crystal & space group & case & functional & theoretical VBM–CBM gap [eV] \\
\hline
tetragonal Al$_3$Ni$_2$Nb & P4/mmm, tetragonal & (110) surface, 4.0 Å slab & r2SCAN & 0.00 \\
orthorhombic AlAgTlF$_5$ & Imm2, orthorhombic & - & DD-r2SCANH & 7.21 \\